First-principles data

hybrid DFT (HSE06) gives the (10-10) surface of La3In2Ga (P-3m1) (9.4 Å film) a vacuum work function of 3.08 eV. hybrid DFT (HSE06) gives V(Pt)⁰ in tetragonal Zr₃Pt₄Sb₄ (I-42m, #121) (33-atom supercell) a calculated max. energy gap near EF of 1.016 eV and a calculated gap between the highest occupied and lowest unoccupied levels of 1.016 eV. MACE-MPA-0 (machine-learned potential) gives the (010) surface of TaNbP2 (Pc) (14.1 Å film) an E_surf of 2.00 J m-2. PET-OMat-S (machine-learned potential) predicts that Se(Cu)⁰ in monoclinic CuIn₂S₂Se₂ (C2, #5) (relative to the pure elements, supercell of 35 atoms) has a formation energy of 0.98 eV. hybrid DFT (HSE06) predicts that the (1 0 0) surface of tetragonal LaGaAl₃ (I4mm, #107) (10.6-Å-thick slab) (remark: doubtful) has a mean density of states in a window of roughly ±0.2 eV centred on EF of 0.414 states/eV per atom. SCAN gives Sb(Al) in fluorite-type AuAl₂ (1 out of 16) a mean density of states in a window of roughly ±0.4 eV centred on EF of 0.255 states/eV per atom. MACE-MPA-0 (machine-learned potential) gives Sc(Y) (14-fold site) in rhombohedral MgY₄Zn₂Al (R-3m, #166) (1 out of 16) a substitution energy of 0.18 eV. LC-ωPBE gives Te(S) (site 3 of 5) in trigonal ZrSn₃S₅Se₃ (P3m1, #156) (1 out of 15) a calculated max. energy gap near EF of 6.145 eV and a calculated gap between the highest occupied and lowest unoccupied levels of 6.145 eV. DFT (PBEsol) predicts that tetragonal Fe₂PdB₂ (P4/mbm, #127) has a V/N of 9.3 Å³ per atom. hybrid DFT (HSE06) predicts that GdAgSi (P-62m) has a net spin moment of 2.35 μB per atom. rSCAN predicts that MoWPd4 (Pmmn) has a mean density of states in a window of roughly ±0.4 eV centred on EF of 0.599 states/eV per atom. hybrid DFT (HSE06) predicts that a thin (100)-oriented layer of Zr₂ZnAl (approximately 11 Å in thickness, {110}-oriented in the parent tetragonal frame, indium in place of the outermost aluminum) has a mean density of states in a window of roughly ±0.2 eV centred on EF of 0.664 states/eV per atom. DFT (PBEsol) gives triclinic LiTaNb₂O₈ (P-1, #2) a compression modulus of 108 GPa. DFT (r2SCAN) gives a neutral Ni vacancy (site 2 of 3) in Y2Ni4Ga3Si (P-4m2) (30-atom cell) a mean density of states in a window of roughly ±0.4 eV centred on EF of 0.564 states/eV per atom. DFT (r2SCAN) predicts that a (100) film of AgAl (about 9 Å thick ({110} on the underlying cubic axes), with Sn for the outermost Al) has a vacuum work function of 4.18 eV. r2SCAN+D3(BJ) predicts that the (0 1 0) surface of orthorhombic Cs₂PdAuO₄ (Amm2, #38) (10.4-Å-thick slab) has an E_surf of 0.26 J m-2. optB86b-vdW gives trigonal GeTe (P3m1, #156) a mean density of states in a window of roughly ±0.2 eV centred on EF of 0.142 states/eV per atom. DFT (r2SCAN) predicts that Ir(Mg)⁰ in trigonal Mg₃Y₃IrAgCu (P3, #143) (relative to the pure elements, supercell of 27 atoms) has a formation energy of -0.34 eV. HSE03 gives Hf(Zr) in cubic Zr (Fm-3m, #225) (1 out of 27) a mean density of states in a window of roughly ±0.4 eV centred on EF of 1.280 states/eV per atom. optPBE-vdW gives the (1 0 1) surface of tetragonal Y₅Sn₃ (I4/mcm, #140) (10.8-Å-thick slab) a vacuum work function of 3.53 eV. DFT (PBEsol) predicts that the (1 0 0) surface of monoclinic AlB₅N₆ (C2, #5) (4.0-Å-thick slab) has an electron affinity (EA) of 6.37 eV. DFT (r2SCAN) gives Pb substituting for Ge in Mn3GeC (R-3m) (1 in 7) a length of lattice vector a of 5.738 Å, a lattice parameter c of 7.022 Å, an average distance from the dopant site to its 12 nearest neighbors of 2.960 Å and a per-atom volume change ΔV/V0 of 1.510 %. DFT (r2SCAN) gives trigonal Sc₂Hf₃N₄ (P-3m1, #164) a mean density of states in a window of roughly ±0.2 eV centred on EF of 0.303 states/eV per atom. PBEsol+SOC gives a (10-10) film of La6In2Sb (about 8 Å thick (on the ordered crystal's own axes), with Al for the outermost In) a mean density of states in a window of roughly ±0.2 eV centred on EF of 1.642 states/eV per atom. hybrid DFT (HSE06) gives Mn3Cr8Si5 (Pm-3m) (remark: doubtful) an E_form of 0.28 eV per atom. PET-OMat-S (machine-learned potential) predicts that Sn(Si) (site 2 of 2) in trigonal Pd₂Si (P31m, #157) (1 out of 9) has a substitution energy of 0.49 eV. WC predicts that the (1 0 1) surface of scheelite-type LiLuF₄ (9.2-Å-thick slab) has an ionization potential (IP) of 7.86 eV. DFT (PBEsol) predicts that the (1 0 0) surface of triclinic Au₃Ge₂ (P-1, #2) (9.8-Å-thick slab) has a vacuum work function of 4.65 eV. DFT (PBEsol) predicts that the (10-10) surface of BaMgAu2Zn2 (P-3m1) (3.9 Å film) has a vacuum work function of 4.05 eV. DFT (PBEsol) predicts that orthorhombic Ce₂YCd₉ (Immm, #71) has a calculated band-gap energy of 0.00 eV. DFT (PBEsol) gives the (100) surface of HfNbAu (P4/nmm) (5.1 Å film) a mean density of states in a window of roughly ±0.2 eV centred on EF of 1.024 states/eV per atom. r2SCAN-L gives CsSnSbBr6 (P312) (remark: doubtful: it includes the strain energy of another functional's geometry) an E_form of -1.12 eV per atom.